DFT results

[PET-OMat-S+D3(BJ) (machine-learned potential)] Sc2S2Se [R-3m]: bulk modulus B = 42 GPa
[PET-MAD-S 1.6 (machine-learned potential)] Mg2Cd4S3Se3 [P3m1]: bulk modulus B = 54 GPa
[DFT-PBEsol] Mo3V5 [Cmmm]: bulk modulus B = 228 GPa
[rigid-ion Morse (force field)] Ba2GeO4 [Ama2]: bulk modulus B = 52 GPa
[DFT-PBEsol] HfSnSi2O8 [P2/m]: bulk modulus B = 250 GPa
[DFT-PBEsol] K6H4IBr [C2/m]: bulk modulus B = 13 GPa
[Stillinger-Weber (force field)] Hg4CdTe5 [R3m]: bulk modulus B = 42 GPa
[PET-OMat-S (machine-learned potential)] CoCu2Ba2O2Se2 [I4/mmm] (remark: doubtful: it relaxed to a cell whose proportions differ from the given one's by over 8%): bulk modulus B = 71 GPa
[hybrid DFT (HSE06)] PdRuSc2 [P4/mmm]: bulk modulus B = 136 GPa
[DFT-PBEsol] SnGeMo2O8 [Imm2] (remark: not the ground state): bulk modulus B = 222 GPa
[MACE-MPA-0 (machine-learned potential)] GaSc2AlN4 [Cm]: bulk modulus B = 208 GPa
[SevenNet-0 (machine-learned potential)] CaBaOTe [P63mc]: bulk modulus B = 38 GPa
[DFT-PBEsol] silver indium selenide (AgInSe2) [P3m1]: bulk modulus B = 51 GPa; vs experimental value: AgInSe2 (chalcopyrite, I-42d): bulk modulus 42 GPa
[hybrid DFT (HSE06)] PtSrO3 [Cmcm]: bulk modulus B = 165 GPa
[DFT-PBEsol] Cd3HgSTe3 [Pm]: bulk modulus B = 44 GPa
[PET-OMAD-S (machine-learned potential)] In2BP3 [I-4m2]: bulk modulus B = 85 GPa
[PET-MAD-S 1.6 (machine-learned potential)] Al3Ga4N5P2 [Cm]: bulk modulus B = 142 GPa
[optB86b-vdW] In2SSe2 [R-3m]: bulk modulus B = 38 GPa
[DFT-PBEsol] PdRbCsH4 [Pmmm]: bulk modulus B = 14 GPa
[DFT-PBEsol] In4GaAs2P3 [R3m]: bulk modulus B = 63 GPa
[PET-OMat-S (machine-learned potential)] CdIrCa2C [P4/mmm]: bulk modulus B = 74 GPa
[DFT (r2SCAN)] Cu3Si2 [C2/m]: bulk modulus B = 135 GPa
[DFT-PBEsol] YLi2SbTe4 [P2/m]: bulk modulus B = 36 GPa
[PET-OMat-S (machine-learned potential)] Ti2AuNiAl2 [P-6m2]: bulk modulus B = 129 GPa